We ran r2SCAN on monoclinic La8Co2Ag3 [C2/m] and found that its saturation magnetisation μ_0M_s is 0.019 T and its spin polarisation P(E_F) is 8 %. We ran r2SCAN on EuAl2Si2O8 [P-3] and found that its saturation magnetisation μ_0M_s is 0.46 T. We ran r2SCAN on cubic YbNi4Au [F-43m] and found that its saturation magnetisation μ_0M_s is 0.32 T and its spin polarisation P(E_F) is -86 %. We ran r2SCAN on rhombohedral CsPt(PO4)2 [R-3] and found that its saturation magnetisation μ_0M_s is 0.063 T and its spin polarisation P(E_F) is -50 %. When BaSr2F7 [C2/m] is calculated with r2SCAN, the saturation magnetisation μ_0M_s is 0.066 T. When orthorhombic Rb2RhI2Br4 [Fmmm] is calculated with r2SCAN+rVV10, the saturation magnetisation μ_0M_s is 0.038 T and the spin polarisation P(E_F) is -67 %. We ran r2SCAN on cubic Ca3AlO [Pm-3m] and found that its saturation magnetisation μ_0M_s is 0.054 T and its spin polarisation P(E_F) is 1 %. We ran r2SCAN on triclinic MnFe4Ga [P-1] and found that its saturation magnetisation μ_0M_s is 2.15 T and its spin polarisation P(E_F) is -42 %. When orthorhombic CuMg2F6 [Cmce] is calculated with r2SCAN+U, the saturation magnetisation μ_0M_s is 0.12 T. When rhombohedral Fe4GaGe3 [R3] is calculated with r2SCAN, the saturation magnetisation μ_0M_s is 0.86 T and the spin polarisation P(E_F) is -40 %. When monoclinic Sr2SnVO6 [P2_1/c] is calculated with r2SCAN+U, the saturation magnetisation μ_0M_s is 0.094 T. When monoclinic VTe2 is calculated with r2SCAN+rVV10, the saturation magnetisation μ_0M_s is 0.22 T and the spin polarisation P(E_F) is 50 %. We ran r2SCAN on tetragonal SrRh2Ga2B [P4/mmm] and found that its saturation magnetisation μ_0M_s is 0.039 T and its spin polarisation P(E_F) is 48 %. We ran r2SCAN on tetragonal Fe2MnGa [I4/mmm] and found that its saturation magnetisation μ_0M_s is 2.00 T and its spin polarisation P(E_F) is -66 %. We ran r2SCAN+rVV10 on Sr6BiSe4 [Cmcm] and found that its saturation magnetisation μ_0M_s is 0.032 T and its spin polarisation P(E_F) is 27 %. We ran r2SCAN on tetragonal MnNiCu2 [P4/mmm] and found that its saturation magnetisation μ_0M_s is 1.17 T and its spin polarisation P(E_F) is -3 %.